Computed values

formula & case & method & remark & result \\
\hline
free-standing (101) slab of tetragonal (P42/nmc) HfO2 with 6 cation layers & indexed on a 3.6 × 3.6 × 5.2 Å cell, bare, doped with 2 N for O and 1 O vacancy per 45 Å² cell, dopants in the second cation layer & PBEsol on r2SCAN+rVV10 geometries & not checked against measurements; the doped film is only metastable & dissolution energy of N from NH3 with formation of H2O 2.117 eV per N; E_vac offset change vs. undoped film (dopant-side face − far face) -0.93 eV \\
free-standing (101) slab of tetragonal (P42/nmc) Hf0.5Zr0.5O2 with 6 cation layers & indexed on a 3.6 × 3.6 × 5.2 Å cell, Hf and Zr in alternate planes, bare, doped with 2 N for O and 1 O vacancy per 45 Å² cell, dopants in the middle layers & PBEsol on r2SCAN+rVV10 geometries & not checked against measurements; the doped film is only metastable & dissolution energy of N from NH3 with formation of H2O 2.649 eV per N; unsigned change in vacuum-level step relative to the undoped film 0.46 eV \\
free-standing (100) slab of polar orthorhombic (Pca21) ZrO2 with 6 cation layers & polar axis c, 1×2 cell, bare, doped with 2 N for O and 1 O vacancy per 51 Å² cell, dopants in the outermost cation layer & one-shot HSE06 on r2SCAN+rVV10 orbitals and geometries & not checked against measurements; the doped film is only metastable & dissolution energy of N from NH3 with formation of H2O 2.673 eV per N \\